Simulation summary

compound  space group  theory  remark  calculated E_gap [eV]
TaBi2YBa4O12  Cm  DFT (r2SCAN)  -  1.84
TiSnO4  Cmm2  hybrid DFT (HSE06)  -  3.61
KBC5  P-6m2  GW (G0W0@r2SCAN)  -  0.85
MgCa3Ge2Te2O14  C2/m  hybrid DFT (HSE06)  -  3.86
Na7C8S3  Pmm2  DFT (r2SCAN)  -  0.00
NbTi2Se  P4/nmm  DFT (r2SCAN)  -  0.00
Bi2Pb3Te6  Fddd  hybrid DFT (HSE06)  without spin-orbit coupling  0.70
SnCdAg2Te4  I-4  hybrid DFT (HSE06)  -  0.75